DFT results

With a tunnelling model on HSE06+SOC, we obtain for As for Si in the film (site 6, with 7 Ti and 2 Si as neighbours) at a contact of amorphous Ti0.50Si0.50 on Si, wide sample 3 a base-10 logarithm of the contact resistivity in Ω·cm² of -9.25.
With r²SCAN, we obtain for S for Si in plane 2 (site 4, with 4 Si as neighbours) at a contact of amorphous Ti0.33Si0.67 on Si, sample 4 a dopant-induced volume change of -1.89 Å^3, a residual energy after dopant removal of 0.00057 eV and an absolute residual volume change after dopant removal of 0.0024 Å^3.
With PET-MAD (a learned potential), we obtain for P migration along the O–Ge–O path (Ge substituting for Si⁴⁺) at the Si(001)/SiO2 interface (model A, around site 28, Si–O–Si angles of 148° and 148°) a hop reaction energy (EFS − EIS) of 0.0287 eV and an activation barrier Ea for the diffusion jump of 1.22 eV.
With PET-MAD (a learned potential), we obtain for Si hopping along Si²⁺-O-Si³⁺ at a Si(001)/SiO2 interface, model A (across 18: Si-O-Si 144°) a formation energy referenced to the atom in crystalline Si of 4.16 eV and a hop reaction energy (EFS − EIS) of 0.393 eV.
Calculations on sample 4 of Si0.5Ge0.5 contacted by amorphous Ti0.33(Si,Ge)0.67 with the Si atom at site 1 of plane 5 (adjacent to 1 Ge and 3 Si) replaced by Al with r²SCAN yield a dopant-induced volume change of 3.31 Å^3, a residual energy after dopant removal of 0.00037 eV and an absolute residual volume change after dopant removal of 0.17 Å^3.
With a tunnelling model on r2SCAN (VASP, relaxed), we obtain for As replacing Ge in the amorphous layer at the Ti0.50Ge0.50/Ge interface (site 12, 7-fold Ti coordination, sample 2) a base-10 logarithm of the contact resistivity in Ω·cm² of -9.30.
Calculations on the In-for-Si substitution in layer 2 of a-Ti0.50Si0.50/Si interface sample 9 (site 3, NN: 2 Ti + 3 Si) with r2SCAN (VASP, relaxed, spin orbit: False) yield a segregation energy with respect to a bulk site of -1.49 eV, a change in electron Schottky barrier height of 0.150 eV and a dopant-induced volume change of 7.73 Å^3.
Calculations on O/Ru(0001) after exposure to 30 L of O2 at 400 K with kinetic Monte Carlo on the mean of r2SCAN and BEEF-vdW yield a θO of 0.67 ML.
With PET-MAD (a learned potential), we obtain for O/Au(111) after exposure to 30 L of O2 at 400 K an adsorption energy of the last-adsorbed oxygen atoms of -0.804 eV and a mean Ead of atomic oxygen of -0.861 eV.
Calculations on O/W(110) after exposure to 30 L of O2 at 600 K with the mean of r2SCAN and BEEF-vdW yield an adsorption energy of the last-adsorbed oxygen atoms of -3.76 eV and a mean Ead of atomic oxygen of -4.01 eV.
Calculations on atomic oxygen on a -2.5% strained Al(111) surface with PET-MAD (a learned potential) yield a ΔE_ads(O, θ = 1/4 ML) of -5.39 eV, a differential O adsorption energy from 1/4 to 1/2 ML of -5.52 eV, a ΔE_ads(O, 1/2 → 1 ML) of -5.81 eV and a ν⊥(O) at 1/4 ML of 422 1/cm.
With PET-MAD (a learned potential), we obtain for the Ir Σ3(111) grain boundary with F substituted at the loose site and B at the tight site (2× supercell) an energy of segregation per defect of -0.852 eV, a γGB of -2.03 J m-2 and a grain boundary excess volume of 1.74 Å.
With a tunnelling model on r2SCAN (VASP, relaxed, k points: 4, spin orbit: False), we obtain for the Sb-for-Si substitution in layer 1 of a-Ni0.50Si0.50/Si interface sample 4 (site 1, NN: 1 Ni + 3 Si) a base-10 logarithm of the contact resistivity in Ω·cm² of -9.11.
Calculations on oxygen on a monolayer of Re on Pt on Re(0001) at -2% strain with PET-MAD (a learned potential) yield a ΔE_ads(O, θ = 1/4 ML) of -4.30 eV, a differential O adsorption energy from 1/4 to 1/2 ML of -4.21 eV, a ΔE_ads(O, 1/2 → 1 ML) of -3.85 eV and a ν⊥(O) at 1/4 ML of 513 1/cm.
With OrbMol (a learned potential, on PBE0 structures), we obtain for H3Si–SH bond insertion by SiH(OH) a binding energy of the pre-reaction complex of 24.87 kJ mol⁻¹, an E(TS) − E(separated reactants) for insertion of 15.84 kJ mol⁻¹ and an energy change of the reaction of -176.87 kJ mol⁻¹.
Calculations on a (31-40) grain boundary in ruthenium doped interstitially with oxygen at position 1 with PET-MAD (a learned potential) yield an energy of segregation per defect of -1.55 eV, a γGB of 0.957 J m-2 and a grain boundary excess volume of 0.354 Å.
With PET-MAD (a learned potential), we obtain for a 3-fold Ru(10-11) GB supercell with C_i at site 2 and C_Ru at the large-volume site an energy of segregation per defect of 0.0592 eV, a γGB of 0.446 J m-2 and a grain boundary excess volume of 0.444 Å.
Calculations on the Ru (11-22) GB co-doped with C (interstitial position 1) and O (large-volume substitutional position) with PET-MAD (a learned potential) yield an energy of segregation per defect of -0.438 eV and a grain boundary excess volume of 0.748 Å.
With the mean of r2SCAN and BEEF-vdW, we obtain for atomic oxygen on a -1% strained Re(0001) surface a ΔE_ads(O, θ = 1/4 ML) of -3.49 eV, a differential O adsorption energy from 1/4 to 1/2 ML of -3.36 eV, an adsorption-induced work-function shift ΔΦ at θ = 1/4 ML of 0.16 eV, a ν⊥(O) at 1/4 ML of 556 1/cm and an energy change on swapping the surface and subsurface layers under oxygen of 0.00 eV per atom.
With HSE06+SOC, we obtain for the Sb-on-Si defect in atomic layer 3 (site 1, next to 4 Si atoms) of the Si/amorphous Ti0.50Si0.50 junction, sample 7 a segregation energy with respect to a bulk site of -0.00058 eV and a change in electron Schottky barrier height of -0.465 eV.
With PET-MAD (a learned potential), we obtain for O hopping along C(for Si²⁺)-CH2(for O)-C(for Si⁴⁺) at a Si(001)/SiO2 interface, model B (across 30: Si-O-Si 160°) a hop reaction energy (EFS − EIS) of -0.581 eV and an activation barrier Ea for the diffusion jump of 2.23 eV.
With r2SCAN (VASP, relaxed, k points: 4), we obtain for sample 2 of Si0.5Ge0.5 contacted by amorphous Ti0.50(Si,Ge)0.50 with the Si atom at site 1 of plane 5 (adjacent to 2 Ge and 2 Si) replaced by As a segregation energy with respect to a bulk site of -0.312 eV, a change in electron Schottky barrier height of -0.573 eV and a dopant-induced volume change of 3.02 Å^3.
With r2SCAN (our DFT code, unrelaxed, spin orbit: False), we obtain for sample 2 of Si0.5Ge0.5 contacted by amorphous Ti0.50(Si,Ge)0.50 with the Si atom at site 1 of plane 5 (adjacent to 2 Ge and 2 Si) replaced by Sb a segregation energy with respect to a bulk site of -0.196 eV and a change in electron Schottky barrier height of -0.642 eV.
With LDA (CP2K, unrelaxed, minimal basis), we obtain for the Σ = 11 (113) boundary in copper a RA of 0.07261 fΩ m².